First-principles data

TiSnSi<sub>2</sub>O<sub>8</sub> (space group #143) (P3 order with 50% unlike pairs) was studied in rigid-ion Morse (force field), where its energy relative to the P3 ordering with 25% unlike pairs equals -11.73 meV atom⁻¹.